Calculated properties

When the (10-10) surface of Rb2LiTiCl6 in P-3m1 (6.0 Å film) is calculated with HSE12s (remark: doubtful: the cells may differ in a second way, such as a distortion that only some of them made, so their differences needn't come from the stated change), the calculated E_gap is 3.49 eV.

When the (100) facet of Hf2WTiO8 in Imm2 (10.0-Å-thick slab) is calculated with LDA, the calculated E_gap is 0.00 eV.

When HfTiSnS6 in Cm is calculated with r²SCAN, the calculated E_gap is 0.78 eV.

We ran GGA-PBEsol on the (001) surface of CoPd2 in Immm (16.2 Å film) and found that its calculated E_gap is 0.00 eV.

We ran HSE on the (100) facet of CdHg2Zn2Se5 in I-4m2 (4.2-Å-thick slab) and found that its calculated E_gap is 2.31 eV.

We ran HSE on the (11-20) facet of CaY2Te3 in P-3m1 (6.5-Å-thick slab) and found that its calculated E_gap is 0.00 eV.

When the (101) surface of MgPd5Ag4 in P4/mmm (9.3 Å film) is calculated with HSE, the calculated E_gap is 0.00 eV.

When SrIrRhO6 in P312 is calculated with GGA-PBEsol, the calculated E_gap is 0.00 eV.

We ran r²SCAN on a free-standing 2D crystal of Hf2SnSe6 in C2/m (2 ML) and found that its calculated E_gap is 0.68 eV.

When the (010) facet of TiRuSi in Pnma (5.9-Å-thick slab) is calculated with HSE, the calculated E_gap is 0.00 eV.

We ran r²SCAN on the (11-20) surface of CuInS2 in R3m (5.8 Å film) and found that its calculated E_gap is 0.41 eV. Experimentally, bulk CuInS2 (chalcopyrite, I-42d) has a band gap of 1.53 eV (300 K).

We ran PBEsol+D3(BJ)-ATM on Sb2S2Te in R3m and found that its calculated E_gap is 0.34 eV.

When the (100) surface of SrYSe2F in P4/nmm (8.1 Å film) is calculated with HSE, the calculated E_gap is 1.61 eV.

We ran HSEsol on a slab model of the (010) surface of ordered Cd0.8Zn0.2S (approximately 10 Å thick, {110} in cubic notation) and found that its calculated E_gap is 2.61 eV.

When the (010) facet of Sr3PdCu in P2_1/m (8.3-Å-thick slab) is calculated with GGA-PBEsol, the calculated E_gap is 0.00 eV.

When the (11-20) facet of MnRh3Ga2 in P-3m1 (4.2-Å-thick slab) is calculated with HSE, the calculated E_gap is 0.00 eV.